First-principles data

* Ag2MgGeSe4 in P-42m: HSE06 with spin-orbit coupling theoretical electronic band gap 0.74 eV
* Mg₃(SO₄)₂(SeO₄) in I4₁/amd, #141: HSEsol theoretical electronic band gap 6.28 eV
* Pb2UO5 in Pbca: HSE06+D3 theoretical electronic band gap 3.14 eV
* Sn₃O₂F₂ in Cmc2₁, #36: HSE theoretical electronic band gap 1.41 eV